Simulation summary

With PBE+D3(BJ), we obtain for MoSe8W3 in No. 44 ((001) plane strained biaxially by -0.5%) a lattice constant a of 3.264 Å, a lattice constant b of 25.41 Å, a lattice constant c of 5.690 Å, a density of 9.002 g/cm³, a mean distance to the nearest neighbour of 2.531 Å and a shortest distance from Se to its first shell of neighbours of 2.526 Å.

With DFT (PBE), we obtain for O6PbRu2Sr in No. 44 a lattice constant a of 5.594 Å, a lattice constant b of 7.897 Å, a lattice constant c of 5.685 Å, a density of 7.842 g/cm³ and a mean distance to the nearest neighbour of 2.111 Å.

Calculations on CoMo2RuSi2 in No. 47 with DFT (PBE) yield a lattice constant a of 3.843 Å, a lattice constant b of 4.120 Å, a lattice constant c of 5.856 Å, a density of 7.309 g/cm³, a mean distance to the nearest neighbour of 2.427 Å and a shortest distance from Si to its first shell of neighbours of 2.385 Å.

Calculations on CoMnNi6 in No. 123 ((001) plane strained biaxially by +3%) with DFT (PBE) yield a lattice constant a of 3.651 Å, a lattice constant c of 6.881 Å, a density of 8.437 g/cm³, a mean distance to the nearest neighbour of 2.493 Å, a shortest distance from Ni to its first shell of neighbours of 2.478 Å and a longest distance from Ni to its first shell of neighbours of 2.582 Å.

Calculations on HfTi3O8 in Cmmm with DFT (PBEsol) yield a lattice constant a of 6.551 Å, a lattice constant b of 6.592 Å, a lattice constant c of 6.026 Å, a density of 5.744 g/cm³, a mean distance to the nearest neighbour of 1.959 Å and a shortest distance from O to its first shell of neighbours of 1.938 Å.

Calculations on Ca3F8Mg in No. 65 with DFT (PBE) yield a lattice constant a of 7.559 Å, a lattice constant b of 10.79 Å, a lattice constant c of 3.843 Å, a density of 3.140 g/cm³ and a mean distance to the nearest neighbour of 2.271 Å.

With DFT (PBE), we obtain for CGe3 in No. 186 ((0001) plane strained biaxially by +1.5%) a lattice constant a of 3.712 Å, a lattice constant c of 12.25 Å, a density of 5.225 g/cm³, a mean distance to the nearest neighbour of 2.156 Å, a shortest distance from C to its first shell of neighbours of 2.012 Å and a longest distance from C to its first shell of neighbours of 2.220 Å.

Calculations on hcp Cd in P63/mmc with DFT (PBEsol) yield a lattice constant a of 2.965 Å, a lattice constant c of 5.491 Å, a density of 8.928 g/cm³ and a mean distance to the nearest neighbour of 2.965 Å. When it is measured, a = 2.979, c = 5.617 Å (hcp, 298 K) and the density is 8642 kg/m³ (hcp, 299 K).